DFT results

LDA predicts that vanadium digermanide (space group I4/mmm, No. 139) has a wavenumber of the lowest-lying optical phonon at the Brillouin zone centre (negative if imaginary) of 174.2 cm^-1.

r2SCAN predicts that CeFeGe₃ (space group I4mm, No. 107) (under 2.5 GPa) (remark: without LO-TO splitting) has a highest Γ-point phonon frequency of 336 cm^-1.

HSE06 gives Ti4C2PSe (space group P-6m2) a calculated bandgap energy of 0.00 eV.

MACE-MPA-0 (machine-learned potential) predicts that LaIrH₆ (space group R3̄m, No. 166) has a polycrystalline shear modulus in the Voigt-Reuss-Hill approximation of 35.16 GPa, an E_VRH of 90.12 GPa, a single-crystal elastic constant C11 of 133.1 GPa, a single-crystal elastic constant C12 of 38.85 GPa, a single-crystal elastic constant C13 of 39.89 GPa and a single-crystal elastic constant C33 of 116.5 GPa.